Computed values

- adsorption structure of CF on bare, non-hydroxylated m-HfO₂(1̄11), molecularly adsorbed at 0.76 per nm²: r2SCAN+rVV10 (remark: at best metastable, as a reacted form is lower in r2SCAN+rVV10; a bond of the surface opens) surface deformation energy 1.33 eV, molecular deformation energy on adsorption 0.10 eV, interaction energy of adsorbate and substrate frozen in their adsorbed geometries -4.08 eV, nonlocal dispersion contribution to the adsorption energy -0.14 eV, ΔZPE of adsorption 0.11 eV, highest harmonic wavenumber of the adsorbate 1173 cm⁻¹
- sphalerite-structure AlN:(Zn,Ge) with 4.17 at.% Zn and 4.17 at.% Ge relative to all cations, 0 GPa, Al₄₄Zn₂Ge₂N₄₈ quasirandom supercell, single configuration: DFT-PBEsol (remark: the same calculation in HSE06 missed its lab check) theoretical band gap (counting any defect levels) 2.0 eV